First-principles data

crystal  case  functional  remark  C 1s BE shift referenced to C attached to 3 H and one C in TEMAHf vapor [eV]
dried amorphous SiO2, with strained, exposed Si and 1.4 free OH per nm²  C atom (bonded to 3 H and C; one of 4 alike) of intact adsorbed Hf(NEtMe)4, coverage 0.69 per nm²  r2SCAN ΔSCF on r2SCAN+rVV10 geometries  not checked against measurements; one small patch, and a learned potential made the glass; the surface is metastable, as it has a lower form; at best metastable, as a reacted form is lower  0.08